{"compound": "AuRbS₂", "space_group": "P4/mbm", "system": "(101) surface, film thickness 14.5 Å", "method": "DFT-PBEsol", "E_vac − E_VBM [eV]": 4.45}
{"compound": "NbP₂Ta", "space_group": "C2", "system": "neutral Nb vacancy defect (site 2 of 2), supercell of 36 atoms", "method": "DFT (r2SCAN)", "computed energy gap between occupied and unoccupied states [eV]": 0.000}
{"compound": "CaLa₂Zn", "space_group": "P4mm", "system": "(110) surface, film thickness 12.9 Å", "method": "DFT (r2SCAN)", "electron work function [eV]": 2.82}
{"compound": "PdZn₈", "space_group": "I4/mmm", "method": "DFT-PBEsol", "density of states within about 0.4 eV of the Fermi energy [states/eV per atom]": 0.264}
{"compound": "Mg₂Pb₃S₄Se", "space_group": "R3̄m", "system": "(112̄0) surface, film thickness 4.0 Å", "method": "hybrid DFT (HSE06)", "computed energy gap [eV]": 3.19}
{"compound": "AsCd₄Pb₈Sn₄Te₁₅", "space_group": "Cm", "method": "DFT (r2SCAN)", "computed energy gap between occupied and unoccupied states [eV]": 0.000}
{"compound": "Cd4ZnS5", "space_group": "I-4", "method": "Stillinger-Weber (force field)", "elastic stiffness coefficient c44 [GPa]": 41.94, "Hill-averaged Poisson ratio": 0.249, "polycrystalline longitudinal elastic wave velocity v_l [km/s]": 4.908, "polycrystalline transverse sound velocity [km/s]": 2.836, "θ_D^el [K]": 325.9}
{"compound": "STe₃Zn₄", "space_group": "P3m1", "system": "Au replacing Zn (site 4 of 4), on 1 of 16 sublattice sites", "method": "DFT (LDA)", "remark": "doubtful", "total magnetic moment per cell [Bohr magnetons]": 0.000, "largest local magnetic moment (spin contribution) [Bohr magnetons]": 0.000}
{"compound": "NiSi₂V₂", "space_group": "C2/m", "method": "DFT (r2SCAN)", "density of states within about 0.4 eV of the Fermi energy [states/eV per atom]": 0.586}
{"compound": "FeGaMn₂", "space_group": "Fm3̄m", "system": "(110) surface, film thickness 4.1 Å", "method": "hybrid DFT (HSE06)", "computed energy gap [eV]": 0.00}
{"compound": "Sn₄Ti₇", "space_group": "R3̄m", "system": "(101̄1) surface, film thickness 9.5 Å", "method": "hybrid DFT (HSE06)", "computed energy gap [eV]": 0.00}
{"compound": "Al₃BaMn", "space_group": "Pm3̄m", "system": "neutral Al vacancy defect, supercell of 40 atoms", "method": "DFT-PBEsol", "remark": "doubtful", "total magnetic moment per cell [Bohr magnetons]": 2.565, "largest local magnetic moment (spin contribution) [Bohr magnetons]": 1.711}
{"compound": "BMo₄Si", "space_group": "P4/mcc", "system": "(101) surface, film thickness 7.4 Å", "method": "DFT-PBEsol", "density of states within about 0.2 eV of the Fermi energy [states/eV per atom]": 0.685}
{"compound": "B2 CoFe", "space_group": "Pm3̄m", "system": "W replacing Co, on 1 of 16 sublattice sites", "method": "PBEsol+DMFT", "long-time d-shell moment in the paramagnet (maximum over sites) [Bohr magnetons]": 2.277, "max. instantaneous d moment [Bohr magnetons]": 2.597}
{"compound": "Li2TiF6", "space_group": "P-31m", "system": "neutral Li vacancy, 27-atom cell", "method": "M05-2X", "computed largest gap near E_F [eV]": 7.670, "computed energy gap between occupied and unoccupied states [eV]": 0.000, "total magnetic moment per cell [Bohr magnetons]": 1, "largest local magnetic moment (spin contribution) [Bohr magnetons]": 0.175}
{"compound": "CaCl₂O₂Pb₂", "space_group": "C2/m", "system": "two-dimensional (2D) nanosheet, 1-layer-thick film", "method": "hybrid DFT (HSE06)", "remark": "doubtful", "reciprocal of the direction-averaged inverse hole effective mass [mₑ]": 6.758}
{"compound": "α-NaVO3", "space_group": "C2/c", "system": "(110) surface, 13.8 Å film", "method": "HISS", "E_vac − E_VBM [eV]": 8.78}
{"compound": "Ag₈Pd₃", "space_group": "C2/m", "method": "mBEEF", "density of states within about 0.4 eV of the Fermi energy [states/eV per atom]": 0.252}
{"compound": "Zr3Mn2Au", "space_group": "P4/mmm", "system": "neutral Mn-on-Zr antisite (13-fold site), 24-atom cell", "method": "hybrid DFT (HSE06)", "density of states within about 0.4 eV of the Fermi energy [states/eV per atom]": 0.640, "spin polarization near E_F [%]": -16.95, "total magnetic moment per cell [Bohr magnetons]": 25.3, "largest local magnetic moment (spin contribution) [Bohr magnetons]": 4.268}
{"compound": "I₆In₂RbY", "space_group": "R3", "method": "DFT (r2SCAN)", "a-axis length [angstrom]": 8.648, "lattice constant c [angstrom]": 22.37}
{"compound": "Fr₂I₆Pt", "system": "slab cut parallel to the (111) plane, thickness t ≈ 13 Å (ordered-cell indices), Rb substitution at the outermost Fr sites", "method": "mBEEF", "E_vac − E_VBM [eV]": 6.07}
{"compound": "BaF₁₂Sn₂Sr", "space_group": "R3̄m", "method": "MS2", "remark": "doubtful: it includes the strain energy of another functional's geometry", "E_f [eV per atom]": -3.02}
{"compound": "YSi2", "space_group": "P6/mmm", "system": "Sn substituting for Si, 1 in 16", "method": "DFT (r2SCAN)", "remark": "doubtful", "substitutional energy [eV]": 0.95}
{"compound": "Hf2NbVN4", "space_group": "Cm", "system": "(010) surface, 6.2 Å film", "method": "DFT (r2SCAN)", "electron work function [eV]": 3.46}